CsRb2Au3 (P4/mmm)
functional: r2SCAN meta-GGA
splitting of the top two valence bands: 1.00 eV

C10H6Br2Cl2CuF2N2 (P21/c)
functional: r2SCAN+rVV10
Bader partial charge averaged over Cu sites: 1.02 e
Bader partial charge averaged over C sites: 0.34 e
Bader partial charge averaged over N sites: -1.31 e
Bader partial charge averaged over H sites: 0.14 e
Bader partial charge averaged over Br sites: -0.01 e
Bader partial charge averaged over Cl sites: -0.63 e